DFT results

Calculations on a 2D form of boron antimonide (BSb) with rev-vdW-DF2 yield an IP of 4.69 eV.

With HSE06, we obtain for 2H-barium manganite in P6_3/mmc, No. 194 (remark: not the ground state) a theoretical band gap of 2.82 eV.

With PBEsol, we obtain for KLiTaNbO6 in R3, No. 146 (superlattice period 2 + 2) a volume of 12.3 Å3/atom.

With LDA, we obtain for SrLaGe4 (strontium lanthanum germanide) in P6/mmm, No. 191 (superlattice period 1 + 1) an electronic density of states near the Fermi level (within about 0.4 eV) of 0.493 states/eV per atom.

With PBE, we obtain for the Co-Cu compound CoCu in P4/mmm, No. 123 (superlattice period 1 + 1) a theoretical band gap of 0.00 eV.

With PET-OMat-S (machine-learned potential), we obtain for Cs2Pb2Br3Cl3 in R-3m, No. 166 (superlattice period 2 + 2) a volume of 40.5 Å3/atom.

Calculations on a 2D form of Cr2S2Se (parallel-stacked bilayer, S on top of S) with LDA yield an electronic density of states near the Fermi level (within about 0.2 eV) of 0.767 states/eV per atom, an electron spin polarization in an energy window around E_F of 22.75 % and a largest atomic spin magnetic moment of 1.911 Bohr magnetons.

Calculations on a 2D form of tungsten ditelluride (WTe2) (2L, θ = 0°, Te-over-hollow registry) with LDA (remark: doubtful) yield a conduction band minimum below the vacuum level of 3.85 eV.

Calculations on tungsten sulfoselenide (WSeS) in P3m1, No. 156 (superlattice period 3 + 3) with GFN1-xTB (tight binding) yield a volume of 17.8 Å3/atom.

With PET-OMat-S (machine-learned potential), we obtain for In2AlGaN4 (indium aluminum gallium nitride) in I-4, No. 82 (superlattice period 1 + 1) a volume of 13.4 Å3/atom.

With MACE-MPA-0 (machine-learned potential), we obtain for Al4SbAsBi2 in P-4m2, No. 115 (superlattice period 1 + 1) an elastic modulus C44 of 26.11 GPa, a ν_VRH of 0.324, a speed of sound (longitudinal, polycrystalline) of 3.915 km/s, a transverse wave speed c_T in a polycrystalline solid of 1.996 km/s and a θ_D from the mean sound velocity of 215.0 K.

Calculations on CuAu-ordered Ga2PAs in P-4m2 with PBE+D3 yield a m_h* (harmonic average over directions) of 0.150 m0.